Calculated properties

| Compound | Space group | Case | Functional | Remark | Result |
|---|---|---|---|---|---|
| the gas-phase dissociative ionization e⁻ + HfPhCl3 → HfCl3 + Ph⁺ + 2 e⁻ | - | - | ωB97M-V//ωB97X-D3(BJ) | not checked against measurements | thermochemical onset at 0 K 11.94 eV |
| hexagonal GaN | P6$_{3}$mc, #186 | germanium on a gallium site at an I1-type (0001) stacking fault, charge +1 | r²SCAN | not checked against measurements | dopant segregation energy at the site closest to the fault plane, taken from the side of the polar fault with the lower dopant energy, negative values meaning segregation is favored 0.010 eV; dopant segregation energy at the most favorable site near the fault, taken from the side of the polar fault with the lower dopant energy, negative values meaning segregation is favored -0.001 eV |
| amorphous In-Zn mixed oxide with a molar In-to-Zn ratio of 1:1 | - | O atom (bonded to 1 In and 3 Zn; 3.60 Å from the defect) at interstitial H (charge -1; as a hydroxyl; nearest metals Zn at 2.2 Å, Zn at 2.4 Å, In at 2.6 Å, In at 2.6 Å and In at 2.7 Å) | r²SCAN | such values missed their lab check; a learned potential made the glass; metals trap two of the electrons, and in HSE06 such forms are almost never as stable as charge +1; includes a lasting rearrangement of the glass; the sign means little, as η is near 1 | electric quadrupole coupling constant C_Q of the O-17 nucleus 2.25 MHz; quadrupolar asymmetry 0.97 |
| gaseous SiMe3(OPh) | - | name: trimethyl(phenoxy)silane | ωB97X-D3(BJ) | - | center–ligand internuclear distance R(Si–C) 1.866 Å; Si–O distance 1.673 Å; smallest carbon–silicon–carbon angle 110 deg; largest carbon–silicon–carbon bond angle 112 deg; smallest C–Si–O valence angle 105 deg; largest C–Si–O bond angle 109 deg |
| gas-phase dissociation Ru(allyl)I(CO)3⁻ (rearranged) → Ru(allyl)(CO)3⁻ + I | - | - | ωB97M-V//ωB97X-D3(BJ) | not checked against measurements | dissociation energy (T = 0 K) 1.66 eV |
| antiparallel bilayer PtS$_{2}$ with AbC AcB stacking | - | under a vertical pressure of 2 GPa, sites lettered from the bottom, anions in capitals | optB86b-vdW | not checked against measurements | VB edge position relative to E$_{vac}$ on the upper side -5.790 eV; CBM vs. vacuum (top surface) -4.850 eV |
| HNMe2 adsorbed on amorphous InGaZnO4 with 6.9 OH per nm² | - | coverage 0.86 per nm², intact | HSE06-D3//r2SCAN+rVV10 | not checked against measurements; one small patch, and a learned potential made the glass; the surface is metastable, as it has a lower form | binding energy to the surface (negative if bound) -1.11 eV |
| dissociation of adsorbed CF$_{3}$ into adsorbed CF$_{2}$ and F on Rh(211) | - | - | harmonic transition-state theory on rev-vdW-DF2 | this method missed its lab check on barriers | decadic logarithm of the forward rate coefficient in s⁻¹ at 200 °C 10.7; decadic logarithm of the forward rate coefficient in s⁻¹ at 300 °C 11.1; decadic logarithm of the forward rate coefficient in s⁻¹ at 400 °C 11.3; log10 of the reverse rate constant in s⁻¹ at 300 °C, per site at unit coverages 3.7 |
| In adatom on freestanding monolayer 1T-HfS$_{2}$ | - | - | HSE06 | such sites, shapes and spins missed their lab check | height of the In atom above the outermost atomic plane (q = +1) 2.17 Å; Bader charge on In (q = +1) 0.80 e |
| Al(C$_{2}$H$_{5}$)$_{2}$F on Al/Ir-terminated IrAl(110) | - | - | optB88-vdW//rev-vdW-DF2 | the same calculation in rev-vdW-DF2 missed its lab check | ΔE$_{ads}$ (negative for stable adsorption) -2.24 eV; formation energy referenced to solid Al and gas-phase CH$_{4}$, HF and H$_{2}$ -0.98 eV |
| Mo(CH2CHCH2)4 adsorbed on Mo(110) | - | - | RPBE//rev-vdW-DF2 | the same calculation in rev-vdW-DF2 missed its lab check | ΔE$_{ads}$ (negative for stable adsorption) -0.26 eV; formation energy relative to Mo(s), CH$_{4}$(g) and H$_{2}$(g) 15.25 eV |
| hydrogenated amorphous SiCN with 21 atomic percent hydrogen (simulated as Si$_{46}$N$_{32}$C$_{26}$H$_{28}$) | - | one Xe atom, at one cell's lowest site, centred 2.35 Å from the nearest atom of the undisturbed glass, closest contact Xe to H 2.47 Å | PBE0-D3(BJ) on r2SCAN+rVV10 geometries | not checked against measurements; the glass is a bond-switching model; bonds of the glass change; counted from a lower form of the glass | E$_{sol}$ (vs. free gas, < 0 if bound) -0.35 eV |
| the reaction CH2C(O)CHC(C)O* → CH2C(O)CHCC* + O* on Co(0001) | - | - | r2SCAN+rVV10//rev-vdW-DF2 | the same calculation in rev-vdW-DF2 missed its lab check; its magnetic state may differ from rev-vdW-DF2's | transition-state energy relative to the adsorbed reactant 0.92 eV |
| gaseous RuOBr3 | - | name: tribromooxoruthenium | B2GP-PLYP-D3(BJ)//ωB97X-D3(BJ) | not checked against measurements | vertical IE 9.17 eV; ionization energy (adiabatic) 9.01 eV; VEA 3.25 eV; adiabatic electron affinity 3.63 eV |
| gaseous SCl | - | name: sulfur monochloride | binary-encounter-Bethe (BEB) theory on Hartree-Fock orbitals with an ωB97M-V threshold | not checked against measurements | total electron-impact ionization cross section at 10 eV 0.0254 Å²; total electron-impact ionization cross section at 12 eV 0.338 Å²; total electron-impact ionization cross section at 15 eV 1.03 Å²; total electron-impact ionization cross section at 20 eV 2.66 Å²; total electron-impact ionization cross section at 30 eV 4.75 Å²; total electron-impact ionization cross section at 50 eV 6.33 Å² |
| (Ca, V)-codoped w-AlN with Ca on 33.3% and V on 16.7% of cation sites | - | stress-free, one quasi-random Al24Ca16V8N48 cell, single domain | r2SCAN+rVV10 | not checked against measurements | C$_{11}$ 163 GPa; C$_{12}$ 65 GPa; C$_{13}$ 86 GPa; C$_{33}$ 190 GPa; C$_{44}$ 37 GPa |
| a-In$_{2}$O$_{3}$ | - | O atom (bonded to 4 In at 2.15 to 2.28 Å), defect-free, quenched sample 4 | HSE06 on r2SCAN geometries | such values missed their lab check; a learned potential made the glass | electric quadrupole coupling constant C_Q of the O-17 nucleus 2.07 MHz |
| Si0.5Ge0.5(100)-(2×1), with one Cl on each dimer atom | - | etch step (*Si)SiCl3 → *SiCl + SiCl2(g) (SiCl2 leaving; once the site has reacted with 2 Cl2), 1.22 nm² cell | HSE06-D3(BJ)//r2SCAN+rVV10 | r2SCAN+rVV10 missed its lab check on desorption; includes the strain of a crowded layer; one random arrangement of the alloy | ΔE$_{rxn}$ including desorption of the products 1.06 eV |
| Rh substituting for Ta in amorphous Ni$_{50}$Ta$_{50}$ | - | mean over sites | PBEsol on r2SCAN geometries | not checked against measurements; a learned potential made the glass; only 2 sites gave a value; sites were chosen for an easy hop of the host's atom | dopant–vacancy pair binding energy, adjacent Ta vacancy, positive if attractive -0.44 eV; hopping barrier to a neighbouring vacant Ta site 0.58 eV |
| CsCl-type NiAl(110) / Ta-terminated rock-salt TaN(111) (3 atomic planes) / CsCl-type NiAl(110) junction | - | listed from the bottom up, matched at 8:11:8 surface cells, strained by up to 2.4%, each crystal's close-packed rows turned from the last one's by 8° then 8° | r²SCAN | an idealized interface | interlayer separation d (lower NiAl/TaN) 2.28 Å; shortest Al-N distance across the bottom TaN/NiAl interface 3.55 Å; shortest Al-Ta distance across the bottom TaN/NiAl interface 2.65 Å; shortest Ni-N distance across the bottom TaN/NiAl interface 3.48 Å; shortest Ni-Ta distance across the bottom TaN/NiAl interface 2.45 Å |
| Si$_{2}$H$_{6}$(ads) → SiH$_{3}$SiH$_{2}$(ads) + H(ads) on TiSi$_{2}$(111) (C54 phase, Si termination, Br precoverage 8.8 nm⁻²) | - | 1.36 nm² cell | harmonic transition-state theory on rev-vdW-DF2 | this method missed its lab check on clean surfaces' barriers; the surface itself rearranges; the layer rearranges into a higher form than its reference, and a lower one may exist; an adsorbed state may be short-lived; the layer has a lower arrangement that the search missed; the search may have missed a lower arrangement of the layer; may include a further rebuilding of the surface; the layer is metastable | log10 of the reverse rate constant in s⁻¹ at 300 °C, per site at unit coverages 3.4 |
| NiAl | Pm-3m | P on Ni's site | r²SCAN | not checked against measurements | formation energy relative to the most stable P site in the extreme Ni-rich limit, where a native defect has zero formation energy 2.36 eV; formation energy relative to the most stable P site in the extreme Al-rich limit, where a native defect has zero formation energy 0.31 eV; defect formation energy relative to the lowest-energy P site, with chemical potentials halfway between their extremes 1.34 eV |
| ionizing electron–Mo(CO)₂(NO) collision in the gas phase that yields the Mo(CO)(NO) cation, a neutral CO fragment and 2 free electrons | - | - | CCSD(T)//ωB97X-D3(BJ) | not checked against measurements; some of this molecule's thresholds have a large triples correction; spin-contaminated | thermochemical onset at 0 K 8.76 eV |
| hexagonal CsC$_{8}$ | P6/mmm, #191 | r2SCAN structure | r2SCAN with spin–orbit coupling + Boltzmann transport with a constant mean free path | not checked against measurements | transverse Lorentz-force magnetoresistance Δρ/ρ (mean over three axes, B × MFP = 100 T nm) 0.65 %; transverse Lorentz-force magnetoresistance Δρ/ρ (mean over three axes, B × MFP = 1000 T nm) 28 %; ordinary (orbital) longitudinal magnetoresistance averaged over three axes at a field–mean-free-path product of 100 T nm 0.50 %; ordinary (orbital) longitudinal magnetoresistance averaged over three axes at a field–mean-free-path product of 1000 T nm 14 % |